clean Mo(110) surface versus an a-SiO$_2$ surface with 4.1 OH groups per nm², initial uptake of Mo(CO)6 after the inhibitor 2,2,6,6-tetramethyl-3,5-heptanedione (enol) (100 Pa; a full layer wherever it stays), 10 Pa precursor partial pressure by transition-state theory on r2SCAN+rVV10 (no better than guessing on published processes) (remark: this method missed its lab check on sticking probabilities; first steps on ideal surfaces, not a film's selectivity; one patch of a glass that a learned potential made; the slab has a lower form; this approach missed its lab check on selectivity; uptake on Mo(110) is rough; uptake on SiO2 is rough) => log10 of the uptake rate on Mo(110) over that on SiO2 (150 °C) 9.0, log10 of the uptake rate on Mo(110) over that on SiO2 (250 °C) 14.9, log10 of the uptake rate on Mo(110) over that on SiO2 (350 °C) 12.3